Task: estimate the r²SCAN on HSE06 geometries result for Tc<sub>Si</sub> in beta-Si<sub>3</sub>N<sub>4</sub> (charge +1, spin 1, about Cs symmetry, nucleus: Si with 4 N at 1.72 to 1.73 Å, 3.0 Å from the atom with the most spin, mean of 2 alike) (remark: the isotropic part lacks core polarization).
Answer: ²⁹Si isotropic hf coupling (A<sub>xx</sub> + A<sub>yy</sub> + A<sub>zz</sub>)/3 -8.65 MHz and ²⁹Si anisotropic hyperfine parameter b (with A∥ = a + 2b) -1.13 MHz

Task: estimate the r²SCAN+rVV10 result for the band of the rock of SiH3 bonded to Si (mixed with the rock of SiH3 bonded to Ge; 2 modes per cell) at the reacting site after the step Si2H6(g) → SiH3* + SiH3* (at two bonded surface atoms (bare Si and bare Ge)) on otherwise H-terminated Si(110) (1.3 nm² cell) (remark: the product may have lower forms).
Answer: minimum harmonic wavenumber among the band's modes 526 1/cm and harmonic wave number of the uppermost mode in the band 531 1/cm

Q: What does r²SCAN+rVV10//rev-vdW-DF2 give for the reaction CH2CNCH2* → CH2NCCH* + H* on Al/Cu-terminated η2-CuAl(001) (axes b < c < a) (remark: not checked against measurements)?
A: The ΔE<sub>rxn</sub> (species adsorbed separately) is 0.53 eV.

Q: What does PBEsol ΔSCF on r²SCAN+rVV10 geometries give for a surface Hf atom (bonded to 5 O, and to O of the adsorbate; 1.3 Å below the adsorbate-free surface's top heavy atom) beside intact adsorbed Mo(CO)6 on HfO<sub>2</sub>(001) (monoclinic, clean surface) (coverage 0.95 per nm²) (remark: its lab check passed, but had no case like this; the surface is metastable, as it has a lower form; its calibration, in a metal, may not carry over; a bond of the surface opens; less sure for a transition metal in a compound)?
A: The Hf 4f7/2 BE (vs. E<sub>vac</sub> of the adsorbate-free surface, one-point calibration to experiment) is 21.67 eV.

Task: estimate the r²SCAN with semicore states result for an O atom (bonded to 4 In at 2.15 to 2.32 Å) in In-Zn-O in the amorphous phase (In:Zn at. ratio 5:1) (defect-free, quenched sample 6) (remark: such values missed their lab check; a learned potential made the glass).
Answer: ¹⁷O QCC (C_Q) 1.79 MHz

Task: estimate the r²SCAN ΔSCF result for an O atom (neighbours Ga at 1.87 Å (which has 4 O), Ga at 1.94 Å (6 O), Ga at 1.94 Å (3 O); 2.71 Å from the defect) at interstitial H (charge -1; as H on metal; nearest metals Ga at 1.5 Å, Ga at 2.6 Å, Ga at 3.4 Å, Ga at 3.4 Å and Ga at 3.5 Å) in amorphous Ga2O3 (remark: not checked against measurements; a learned potential made the glass; usually not the lowest form at this charge; without the cell's charged background, about 0.2 eV higher per unit of positive charge).
Answer: E<sub>B</sub>(O 1s) − ⟨E<sub>B</sub>(O 1s, defect-free film)⟩ -0.12 eV

Q: What does HSE06 + transition-state theory with r²SCAN prefactors give for H_i defect in amorphous In-Ga-Zn oxide, cation ratio In:Ga:Zn = 5:1:3 (mean over sites) (remark: a learned potential made the glass; not checked against measurements; leaves out hops that are too fast for the theory, which lowers the mean)?
A: The log10 k<sub>hop</sub>(400 °C) in s⁻¹, minimum-E<sub>a</sub> H⁺ transfer to a neighbouring O, defect charge +1 is 7.9.

Q: What does DFT (r2SCAN) give for layered hexagonal (held flat) ZnO with Li on 25% of the cation sites and Ga on 25% of the cation sites (stress-free, one quasi-random Zn24Li12Ga12O48 cell) (remark: not checked against measurements)?
A: The a is 3.406 angstrom and the c is 4.326 angstrom.

Q: What does DFT-PBEsol give for RhSi (P2<sub>1</sub>3) (B20 structure, in shear on (001) along [100], other stresses relaxed)?
A: The shear force per unit deformed area at 17.5% shear strain is 12.1 GPa and the shear force per unit deformed area at 21% shear strain is -13.3 GPa.

Task: estimate the optB88-vdW//rev-vdW-DF2 result for HCOOH adsorbed on Rh(211) already carrying 9.4 CO adsorbates per square nanometre (1.07 nm² cell) (remark: the same calculation in rev-vdW-DF2 missed its lab check on clean surfaces).
Answer: ΔE<sub>ads</sub> (negative for stable adsorption) -0.78 eV and E<sub>ads</sub> − E<sub>ads</sub>(clean surface), positive if weaker 0.24 eV

Task: estimate the PBE0-D3(BJ)/SMD//B3LYP-D4 result for the cleavage of the Si–N bond of the silicon nitride cluster model Si(OH)<sub>3</sub>-NHSiH<sub>3</sub> by H<sub>3</sub>PO<sub>4</sub> in aqueous solution (2 further explicit waters, etchant at 1 mol/L, associative path) (remark: this method missed its lab check).
Answer: G(reactant complex) − G(separated reactants) at 25 °C 10.6 kJ mol⁻¹, relative Gibbs energy of TS1 (Si-O formation, 25 °C, separated reactants taken as zero) 35.4 kJ mol⁻¹, G(adduct intermediate) − G(separated reactants) at 25 °C 1.2 kJ mol⁻¹, Gibbs free energy of TS2 (Si–N bond cleavage) relative to the separated reactants at 25 °C 16.6 kJ mol⁻¹ and Gibbs free energy change from the separated reactants to the product complex at 25 °C -43.7 kJ mol⁻¹

Q: What does PBE0-D3(BJ)//ωB97X-D3(BJ) give for the reactant complex (RC) for GaF<sub>3</sub> + HN(CH<sub>3</sub>)<sub>2</sub> → Ga(N(CH<sub>3</sub>)<sub>2</sub>)F<sub>2</sub> + HF (protolysis, gas phase) (singlet) (remark: not checked against measurements)?
A: The enthalpy relative to the separated reactants at 298 K is -177.5 kJ mol⁻¹.

Q: What does HSE06 on r²SCAN geometries give for an O atom (bonded to 3 In; 3.79 Å from the defect) at an O vacancy holding one H (charge +1; as H on metal; the missing O was bonded to 4 In; nearest metals In at 2.2 Å, In at 2.3 Å, In at 2.3 Å, In at 2.6 Å and In at 3.9 Å) in In<sub>2</sub>O<sub>3</sub> in the amorphous state (remark: such values missed their lab check; a learned potential made the glass)?
A: The ¹⁷O QCC (C_Q) is 5.48 MHz.

Q: What does DFT (r2SCAN) give for N in place of O with additional F near the interface of amorphous SiO<sub>2</sub> atop amorphous InGaZnO<sub>4</sub> in model 2 (3.5 Å into the amorphous InGaZnO4 from interface 1) (remark: one site in one model; includes a wider rearrangement of the stack; an unsure charge correction; not checked against measurements)?
A: The E<sub>B</sub>, positive when bound, relative to interstitial F 7.0 Å deep in amorphous InGaZnO<sub>4</sub>, E<sub>F</sub> = E<sub>VBM</sub> of amorphous InGaZnO<sub>4</sub> is 0.87 eV and the fluorine binding energy with respect to interstitial F 7.0 Å into amorphous InGaZnO<sub>4</sub> (positive = bound), Fermi level in the middle of the amorphous InGaZnO<sub>4</sub> band gap is 0.87 eV.

Task: estimate the ωB97M-V//r²SCAN+rVV10 result for CoCp(CO)2 adsorbed on hydroxylated wurtzite ZnO(10-10), with 3.0 terminal OH, 3.0 bridging OH and 3.0 H2O per nm² (coverage 0.75 per nm², intact) (remark: not checked against measurements).
Answer: binding energy to the surface (negative if bound) -0.61 eV

Q: What does HISS give for Cl on C's site next to interstitial F in 4H-SiC (P63mc) (on the hexagonal site of C, net spin 1 μB at charge +1 and 0 μB at charge 0) (remark: other motions may carry the capture; such barriers missed their lab check, and real ones can be far lower)?
A: The Marcus-theory energy barrier to electron capture, initial charge +1 is 0.05 eV.

Task: estimate the PBE0-D3(BJ)//ωB97X-D3(BJ) result for an intermediate of the gas-phase ligand exchange IrCl3 + SiH(CH3)3 → IrHCl2 + SiCl(CH3)3 (triplet, whose only reacting bonds are the old Ir-Cl and the new Ir-H) (remark: not checked against measurements; strong spin-orbit coupling is left out).
Answer: enthalpy relative to the separated reactants at 298 K -142.4 kJ mol⁻¹

Task: estimate the r²SCAN-D4/SMD//B3LYP-D4 result for the aqueous cleavage of the Ge-Si bond of GeH(SiH3)2-SiH3 (a cluster model of SiGe) by HF with H3O⁺ (3 further explicit waters, etchant at 1 mol/L, its parts already together, dissociative path) (remark: this method missed its lab check; ωB97M-V's barriers for Ge and SiGe are far above those from measured etch rates).
Answer: Gibbs energy of activation at 25 °C taken as the largest increase from the reactants or any preceding minimum 180.4 kJ mol⁻¹ and log10 of the pseudo-first-order Eyring rate constant per bond in s⁻¹ at 25 °C and 1 mol/L preassociated etchant -18.8

Task: estimate the hybrid DFT (HSE06) result for Ni<sub>Y</sub> in rhombohedral YOF (remark: this method missed its lab check on levels).
Answer: ZPL (e⁻ capture at q = 0) 4.63 eV, E<sub>rel</sub> (e⁻ capture at q = 0) 1.55 eV, mean phonon energy of the q → q − 1 electron-capture transition with q = 0 67 meV, S (Huang–Rhys, lower bound) for e⁻ capture at q = 0 23.0, classical energy barrier to non-radiative electron capture by the defect in charge state 0 1.52 eV and PL peak position for radiative electron capture by the 0 charge state 3.07 eV

Q: What does rev-vdW-DF2 give for Al(N(CH<sub>3</sub>)<sub>2</sub>)F* decomposition to AlF* and N(CH<sub>3</sub>)<sub>2</sub>* on the Al termination of NiAl(100) (remark: this method missed its lab check)?
A: The forward barrier E<sub>a</sub>,fwd, referenced to the adsorbed reactant is 0.85 eV.

Task: estimate the hybrid DFT (HSE06) result for Ti<sub>Al</sub> in w-AlN (net spin 0 μB at charge +1 and 1 μB at charge 0) (remark: such values missed their lab check).
Answer: Franck–Condon energy E<sub>FC</sub> in final charge state +1, from the ground-state geometry of initial charge state 0 0.87 eV, Huang-Rhys parameter for charge state +1, from the relaxed geometry of charge state 0 11, ħΩ (charge +1, +1/0 configuration coordinate) 76 meV, Franck–Condon energy E<sub>FC</sub> in final charge state 0, from the ground-state geometry of initial charge state +1 0.86 eV, Huang-Rhys parameter for charge state 0, from the relaxed geometry of charge state +1 11 and ħΩ (charge 0, +1/0 configuration coordinate) 71 meV

Q: What does DD-RSH-CAM give for Pt on Nb's site in B-Nb2O5 (C2/c)?
A: The spectral width of the emission at T = 300 K (e⁻ capture, initial q = 0) is 0.74 eV.

Q: What does DFT (r2SCAN) give for an O atom (bonded to 2 In and 2 Ga; 2.56 Å from the defect) at an O vacancy holding one H (charge -1; as H on metal; the missing O was bonded to 3 In and 1 Ga; nearest metals In at 1.9 Å, In at 2.0 Å, Ga at 2.1 Å, In at 2.7 Å and Ga at 3.7 Å) in In-Ga-O in the amorphous phase (In:Ga at. ratio 3:1) (remark: not checked against measurements; a learned potential made the glass; it may ionize in a larger cell; metals trap two of the electrons, and in HSE06 such forms are almost never as stable as charge +1; without the cell's charged background, about 0.2 eV higher per unit of positive charge; with the core hole its sign may differ)?
A: The initial-state oxygen 1s core-electron binding energy minus its mean value in the film without defects is 0.52 eV and the initial-state O 1s core-level binding energy shift relative to the same atom in the defect-free structure is 0.32 eV.

Q: What does transition-state theory with Eckart tunneling on PW6B95-D3(BJ)//ωB97X-D3(BJ) give for the protonolysis reaction Ta(CH<sub>3</sub>)<sub>3</sub>Cl<sub>2</sub>(g) + HCOOH(g) → Ta(HCOO)(CH<sub>3</sub>)<sub>3</sub>Cl(g) + HCl(g) (remark: the same calculation in ωB97M-V missed its lab check on rates)?
A: The log₁₀ of the rate coefficient in cm³ molecule⁻¹ s⁻¹ at 100 °C in the high-pressure limit is -16.3, the log₁₀ of the rate coefficient in cm³ molecule⁻¹ s⁻¹ at 200 °C in the high-pressure limit is -16.0, the log₁₀ of the rate coefficient in cm³ molecule⁻¹ s⁻¹ at 300 °C in the high-pressure limit is -15.8 and the log₁₀ of the rate coefficient in cm³ molecule⁻¹ s⁻¹ at 400 °C in the high-pressure limit is -15.6.